crystal  symmetry  experiment  theory  G-modulus [GPa]  elastic modulus (E) [GPa]
GaFeNiMgO5  Cm, monoclinic  -  r2SCAN+U  37  99
VMnO3  Cc, monoclinic  -  r2SCAN+U  79  205
FeCsO2  P21, monoclinic  -  r²SCAN  22  56
vanadium sesquioxide (V2O3)  Ibca, orthorhombic  V2O3 (α-Al2O3 type (trigonal), R-3c): shear modulus = 81.2 GPa (single crystal, 298 K, Hill average, ultrasonic pulse)  r2SCAN+U  87  229